Computed values

LDA run on Na2N3I (P4/mbm, No. 127) (remark: doubtful: it includes the strain energy of another functional's geometry) finished: energy of formation = -0.80 eV per atom
MACE-MPA-0 (machine-learned potential) run on Sc6InN7 (Immm, No. 71) finished: energy of formation = -1.63 eV per atom